First-principles data

We ran MS-PBEl on Se substituting for S (next to 1 Mo and 2 Re) in NbMo2ReS8 (Pmm2) (1 in 16) (remark: doubtful: the cells may differ in a second way, such as a distortion that only some of them made, so their differences needn't come from the stated change) and found that its DOS near EF (about ±0.4 eV) is 0.350 states/eV per atom. When Co2Ni (I41/amd, #141) is calculated with BEEF-vdW, the DOS near EF (about ±0.4 eV) is 1.042 states/eV per atom, the spin polarisation of the electronic states near the Fermi level is -69.74 % and the maximum spin magnetic moment on a single atom is 1.663 μB. We ran HSE06 on As substituting for Si (4-fold site) in CaNiSi2 (C2/c) (1 in 16) and found that its DOS near EF (about ±0.4 eV) is 0.309 states/eV per atom. We ran r2SCAN+SOC on neutral antisite Cu on the Sb sublattice (Cu_Sb) (site 1 of 2) in Pd12CuSb3 (P4/mmm, #123) (32-atom cell) and found that its DOS near EF (about ±0.4 eV) is 0.710 states/eV per atom. When YSc6Se7S (Pmm2, #25) (far pair) is calculated with LAK, the DOS near EF (about ±0.4 eV) is 0.425 states/eV per atom. When a Cr-on-Si substitution (Cr_Si) in TiSi2 (titanium disilicide) (P3212, #153) (1 in 18) is calculated with SOGGA, the DOS near EF (about ±0.4 eV) is 0.517 states/eV per atom. When Y8Si3Te3Se (R-3m, #166) is calculated with rev-vdW-DF2, the DOS near EF (about ±0.4 eV) is 0.399 states/eV per atom. When a neutral La-on-Au antisite in La2Rh2Au (P4/mbm) (30-atom cell) is calculated with HSE12s, the DOS near EF (about ±0.4 eV) is 0.492 states/eV per atom. When a Ga-on-Ni substitution (Ga_Ni) (site 4 of 4) in Fe3CoNi4 (R3m, #160) (6.25% Ga) is calculated with PBEsol, the DOS near EF (about ±0.4 eV) is 1.214 states/eV per atom, the spin polarisation of the electronic states near the Fermi level is -33.66 %, the total magnetization of the cell is 43.99 μB and the maximum spin magnetic moment on a single atom is 2.462 μB. We ran PBEsol+SOC on UCuP2 (I4/mmm, #139) (remark: doubtful) and found that its DOS near EF (about ±0.4 eV) is 1.253 states/eV per atom, its maximum spin magnetic moment on a single atom is 1.059 μB and its largest single-atom μ_orb (magnitude) is 1.223 μB. We ran r2SCAN on Zn substituting for In in In2AlTe4 (I-42m) (1 in 8) and found that its DOS near EF (about ±0.4 eV) is 0.323 states/eV per atom. When VWRhPt (Pmmm) is calculated with MS-PBEl, the DOS near EF (about ±0.4 eV) is 0.583 states/eV per atom. When Ba2MgGa4Al3 (P-4m2, #115) is calculated with HSE12s, the DOS near EF (about ±0.4 eV) is 0.266 states/eV per atom. We ran PBEsol on a B-on-Fe substitution (B_Fe) (site 1 of 2) in Fe3O4 (ferrosoferric oxide) (Amm2, #38) (1 in 18) (remark: doubtful: it relaxed to a cell whose proportions differ from the given one's by over 8%) and found that its DOS near EF (about ±0.4 eV) is 0.669 states/eV per atom, its spin polarisation of the electronic states near the Fermi level is -5.00 %, its total magnetization of the cell is 4.021 μB and its maximum spin magnetic moment on a single atom is 3.561 μB. We ran r2SCAN+D4 on a neutral Ag-site vacancy (V_Ag) in Sr4Ag (Pm-3m, #221) (35-atom cell) and found that its DOS near EF (about ±0.4 eV) is 1.031 states/eV per atom. When LiMgCu12Al2 (Imm2, #44) is calculated with r2SCAN, the DOS near EF (about ±0.4 eV) is 0.262 states/eV per atom and the excess enthalpy over a mechanical mixture of P-6m2 MgCu6Al and P-6m2 LiCu6Al is 0.450 meV per atom. When Zr2Nb2Fe4AsP3 (Pm, #6) is calculated with HSE06, the DOS near EF (about ±0.4 eV) is 0.409 states/eV per atom. We ran r2SCAN+rVV10 on a Sb-on-Bi substitution (Sb_Bi) (5-fold site) in AuSnBi2 (P4/nmm, #129) (1 in 16) and found that its DOS near EF (about ±0.4 eV) is 0.500 states/eV per atom. When VIr8Ni2 (P-1, #2) is calculated with HSE12, the DOS near EF (about ±0.4 eV) is 0.608 states/eV per atom. When a Hf-on-Sc substitution (Hf_Sc) in L21 ScCu2Ga (1 in 8) is calculated with rev-vdW-DF2, the DOS near EF (about ±0.4 eV) is 0.314 states/eV per atom. When a Mg-on-Ti substitution (Mg_Ti) in TiRhAs (P31m, #157) (1 in 9) is calculated with PBEsol, the DOS near EF (about ±0.4 eV) is 0.743 states/eV per atom. When a Zn-on-Cr substitution (Zn_Cr) in B1 chromium mononitride (1 in 16) is calculated with HSE06 (remark: not the ground state), the DOS near EF (about ±0.4 eV) is 0.208 states/eV per atom, the spin polarisation of the electronic states near the Fermi level is 99.72 %, the total magnetization of the cell is 44 μB and the maximum spin magnetic moment on a single atom is 2.672 μB. When Ti2Ni9Zn (P4/mmm, #123) is calculated with TASK, the DOS near EF (about ±0.4 eV) is 0.651 states/eV per atom, the spin polarisation of the electronic states near the Fermi level is -37.11 % and the maximum spin magnetic moment on a single atom is 0.497 μB. We ran r2SCAN+SOC on a neutral Ag-site vacancy (V_Ag) (site 3 of 4) in Pt3Ag2 (P1, #1) (30-atom cell) and found that its DOS near EF (about ±0.4 eV) is 0.824 states/eV per atom. We ran r2SCAN on Sr3YAu4Al4 (Pm, #6) and found that its DOS near EF (about ±0.4 eV) is 0.503 states/eV per atom and its excess enthalpy over a mechanical mixture of Pnma SrAuAl and Pnma YAuAl is 26.48 meV per atom. We ran PBEsol on a Hg-on-Ga substitution (Hg_Ga) in Y5Ir2Ga (Fmmm, #69) (1 in 4) and found that its DOS near EF (about ±0.4 eV) is 0.915 states/eV per atom. We ran HSE06 on the neutral C interstitial (C_i) in Sc2BiTe (R3m, #160) (28-atom cell) and found that its DOS near EF (about ±0.4 eV) is 0.389 states/eV per atom. When neutral antisite Sc on the Pt sublattice (Sc_Pt) (next to 12 Pt) in ScPt7 (Fm-3m, #225) (32-atom cell) is calculated with LDA, the DOS near EF (about ±0.4 eV) is 0.953 states/eV per atom. When a neutral Sc interstitial (Sc_i) in Sc6Sb2P (P-62m, #189) (27-atom cell) is calculated with HSE06, the DOS near EF (about ±0.4 eV) is 0.629 states/eV per atom. We ran r2SCAN on an Ag-on-Pt substitution (Ag_Pt) (14-fold site) in CaSc2Pt3 (P4/mmm, #123) (1 in 12) and found that its DOS near EF (about ±0.4 eV) is 0.503 states/eV per atom. When a vanadium-on-W substitution in WSi4C5 (R3m, #160) (1 in 4) is calculated with GFN1-xTB (tight binding), the DOS near EF (about ±0.4 eV) is 0.295 states/eV per atom. When a Ni-on-Pt substitution (Ni_Pt) (4-fold site) in Y2Pt3ZnGa4 (C222, #21) (1 in 9) is calculated with BLYP, the DOS near EF (about ±0.4 eV) is 0.505 states/eV per atom.